Calculated properties

| Compound | Space group | Case | Method | Remark | net magnetic moment μ [Bohr magnetons per atom] | measured |
|---|---|---|---|---|---|---|
| MnCoPt3Ni3 | P-4m2 | -2.25% equibiaxial strain in (001), other strain components zero | DFT (LDA) | - | 0.04 | - |
| WCo7 | Pmm2 | on the lattice of FeCo7 | DFT (LDA) | - | 0.94 | - |
| W3ReS8 | P-6m2 | at p = 0.5 GPa | DFT-PBE | - | 0.00 | - |
| Y2Ni2In | P4/mbm | - | DFT-PBE | - | 0.00 | - |
| MnFeCo2Pt2Ni2 | P4/mmm | - | DFT-r2SCAN | doubtful: it relaxed to a cell whose proportions differ from the given one's by over 8% | 1.62 | - |
| La4Mn3Sb8 | P-4m2 | - | DFT-PBE | - | 0.28 | - |
| MnFePtNi5 | Immm | uniaxial strain ε = +2% along [001] | DFT (LDA) | - | 1.17 | - |
| Mn2Sb2Te5 | P-3m1 | +4.5% shear strain between [1-100] and [0001] | DFT (LDA) | - | 1.09 | - |
| Co2NiCu | Imm2 | - | DFT-PBEsol | - | 0.96 | - |
| Ba2FeSnO6 | P4/mmm | - | DFT-r2SCAN | - | 0.40 | - |
| Pb2SbVO6 | Amm2 | - | DFT (LDA) | doubtful: the run may have ended in a false, metastable or unconverged electronic or spin state | 0.15 | - |
| CoPtAl2 | P4/mmm | at the lattice parameters of CoNiAl2 | DFT-PBE | - | 0.18 | - |
| LiTi3O6 | P-3m1 | - | PBE+D3(BJ) | - | 0.10 | - |
| FeWSn2 | P21 | +0.8% isotropic strain within the (010) plane | DFT-PBEsol | - | 0.52 | - |
| GdScSi4 | I-4m2 | at the lattice parameters of GdYSi4 | DFT-r2SCAN | - | 1.15 | - |
| HfVO4 | P-4m2 | at p = 3 GPa | DFT-PBE | - | 0.17 | - |
| TiTaO4 | P-421m | - | DFT-r2SCAN | - | 0.17 | - |
| Pb2NbTiO6 | P4/mmm | uniaxial strain ε = +2% along [110] | DFT-r2SCAN | - | 0.07 | - |
| SrRuO3 | I4/mcm | - | PBE+rVV10L | - | 0.35 | SrRuO3 (GdFeO3-type orthorhombic perovskite, Pnma): saturation moment per atom = 0.32 μB (approximate) |
| MnFePtNi | Pmmm | +0.8% biaxial strain in the (010) plane | DFT-PBEsol | - | 1.79 | - |
| fcc cobalt | - | -1.5% strain along [110], no Poisson relaxation | PW91 | - | 1.60 | unstrained Co (close-packed cubic, Fm-3m): saturation moment per atom = 1.7 μB |
| EuTl2 | P63/mmc | - | DFT-PBEsol | - | 2.34 | - |
| Fe4MnO8 | C2/m | - | DFT-r2SCAN | - | 0.23 | - |
| Y2TiAlO6 | Fm-3m | - | DFT-PBEsol | - | 0.04 | - |